We ran r2SCAN+rVV10 on AgPdSbSe3 (space group P2_12_12_1, orthorhombic) and found that its elastic constant (C44) is 14.1 GPa, its elastic constant (C55) is 14.5 GPa and its elastic constant (C66) is 20.7 GPa.